First-principles data

| formula | symmetry | system | method | result | experiment |
|---|---|---|---|---|---|
| Ti | Fm-3m | (110) surface, 17.2 Å film | DFT-PBEsol | average nearest-neighbor distance ⟨d<sub>NN</sub>⟩ 2.806 Å; distance between the top and bottom atomic planes of the slab 15.50 Å; minimum distance between any two atoms 2.733 Å | - |
| indium(III) phosphide | P4/nmm | - | DFT-PBEsol | unit-cell parameter a 4.496 Å; c-axis length 4.196 Å; mass density 5.708 g cm⁻³; average nearest-neighbor distance ⟨d<sub>NN</sub>⟩ 2.673 Å; mean P–neighbor distance (4 nearest neighbors) 2.673 Å | InP (cubic -43m, F-43m): density 4787 kg/m³ |